Computed values

Calculations on BaMgHfSe4 (space group #125) with PET-OMAD-S+D3(BJ) (machine-learned potential) yield a frequency of the lowest Γ-point optical mode (negative values denote imaginary frequencies) of 29.01 1/cm.
With DFT-PBEsol, we obtain for LiHfNO (space group P-6m2) a frequency of the lowest Γ-point optical mode (negative values denote imaginary frequencies) of 251.9 1/cm, a c-axis lattice thermal conductivity at 300 K of 49.92 W/(m·K), an ε∞ (isotropic average) of 5.223 and a directionally averaged long-wavelength refractive index of 2.285.
With DFT-HSE06, we obtain for In3AlAs3N (space group #160) a theoretical VBM–CBM gap of 0.00 eV.
With LDA+SOC, we obtain for Sc3FeO (space group #221) ((111) biaxial strain, ε = -1.5%) a density of states N(E) averaged over approximately EF ± 0.2 eV of 1.176 states/eV per atom, a largest local spin magnetic moment μ_spin of 1.877 μB and a maximum magnitude of the site-projected orbital moment of 0.070 μB.
Calculations on Au3Si (space group #194) with r2SCAN+SOC yield an E_f of 0.21 eV/atom.
Calculations on TiV2MoO6 (space group #146) with DFT-r2SCAN (remark: doubtful) yield a lattice parameter a of 5.013 angstrom, a c of 14.39 angstrom, a density of 5.438 g/cc and an average nearest-neighbour interatomic distance of 1.972 angstrom.
Calculations on K2Mg3SnP4 (space group #21) with PBEsol+D3(BJ) yield a theoretical smallest direct gap of 1.323 eV.
Calculations on Cs2AgAuTiS4 (space group #21) (under 1.5 GPa pressure) with DFT-PBEsol yield a theoretical smallest direct gap of 1.745 eV.